First-principles data

| formula | case | method | smallest Wiberg bond order among the Zr–F bonds | highest zirconium–fluorine Wiberg bond order | smallest Wiberg bond order among the Zr–OH bonds | highest WBI among the Zr–OH bonds | zirconium–water Wiberg bond order (WBO) |
|---|---|---|---|---|---|---|---|
| [ZrF2(OH)3(H2O)]⁻ in aqueous solution | octahedral, spin multiplicity 1 | ωB97M-V/SMD//B3LYP-D4 with no outer waters | 0.56 | 0.58 | 0.71 | 0.80 | 0.24 |